Compound	System	Method	Remark	Result
gas-phase oxidative addition MoHCp(CO)2 + CH4 → MoH2(CH3)Cp(CO)2	-	ωB97X-D3(BJ)	the path may end in a higher isomer of the product	r_C–H (broken bond, product geometry) 3.61 Å; Mayer bond index for the cleaved C-H bond in the product 0.00; r_Mo–C (new bond, product geometry) 2.25 Å; Mayer bond order between the newly bonded Mo and C atoms in the product 0.97; r_Mo–H (new bond, product geometry) 1.68 Å; Mayer bond order between the newly bonded Mo and H atoms in the product 0.78
the reactant complex of the gas-phase abstraction Ta(CH3)3Cl2 + NH2 → Ta(CH2)(CH3)2Cl2 + NH3	doublet	ωB97X-D3(BJ)	-	length of the C–H bond that is cleaved in the reaction 1.10 Å; Mayer bond index of the C-H bond that the reaction cleaves 0.95; nitrogen–hydrogen distance for the bond that the reaction forms 2.68 Å; Mayer bond index of the N-H bond that the reaction creates 0.00
the reactant complex of the gas-phase abstraction Ru(PhEt)(chd) + F → Ru(cyclo[C(CHCH3)CHCHCHCHCH])(chd) + HF	doublet; PhEt: ethylbenzene, chd: 1,3-cyclohexadiene	ωB97X-D3(BJ)	-	length of the C–H bond that is cleaved in the reaction 1.10 Å; Mayer bond index of the C-H bond that the reaction cleaves 0.94; fluorine–hydrogen distance for the bond that the reaction forms 4.17 Å; Mayer bond index of the F-H bond that the reaction creates 0.00
transition state of the gas-phase abstraction Ir(EtCp)(CO)2 + OH → Ir(cyclo[C(CHCH3)CHCHCHCH])(CO)2 + H2O	doublet path	ωB97X-D3(BJ)	-	length of the breaking C–H bond 1.18 Å; C-H Mayer bond order (breaking bond) 0.73; distance between the O and H atoms of the bond being made 1.39 Å; Mayer bond index for the forming O-H bond 0.30
transition state of the gas-phase abstraction Mo(PhMe)2 + H → Mo(cyclo[C(CH2)CHCHCHCHCH])(PhMe) + H2	doublet path	ωB97X-D3(BJ)	-	length of the breaking C–H bond 1.30 Å; C-H Mayer bond order (breaking bond) 0.56; length of the forming H–H bond 0.99 Å; forming H···H Mayer bond order 0.42
transition state of the gas-phase abstraction Cu(Me-amd) + CH3 → Cu(CH3NC(CH2)NCH3) + CH4	doublet path; Me-amd: N,N'-dimethylacetamidinate	ωB97X-D3(BJ)	-	length of the breaking C–H bond 1.30 Å; C-H Mayer bond order (breaking bond) 0.55; distance between the C and H atoms of the bond being made 1.39 Å; Mayer bond index for the forming C-H bond 0.50
SiH(CH3)3 + Cl → SiH(CH2)(CH3)2 + HCl abstraction transition state in the gas phase	doublet path	ωB97X-D3(BJ)	-	length of the breaking C–H bond 1.39 Å; C-H Mayer bond order (breaking bond) 0.41; distance between the Cl and H atoms of the bond being made 1.47 Å; Mayer bond index for the forming Cl-H bond 0.60
transition state of the gas-phase abstraction Co(acac)2 + Cl → Co(CH3C(O)CHC(CH2)O)(acac) + HCl	quintet path; acac: acetylacetonate	ωB97X-D3(BJ)	-	length of the breaking C–H bond 1.31 Å; C-H Mayer bond order (breaking bond) 0.51; distance between the Cl and H atoms of the bond being made 1.52 Å; Mayer bond index for the forming Cl-H bond 0.53
the gas-phase abstraction Rh(EtCp)(chd) + OH → Rh(cyclo[CH2CHCHCHCHCH])(EtCp) + H2O	chd: 1,3-cyclohexadiene	ωB97X-D3(BJ)	-	length of the first reactant's carbon–hydrogen bond undergoing reaction 1.11 Å; Mayer bond order of the reacting C-H bond in the first reactant 0.94; Rh Hirshfeld charge (first reactant) 0.33 e; Hirshfeld charge of the reaction-site C atom in the first reactant -0.08 e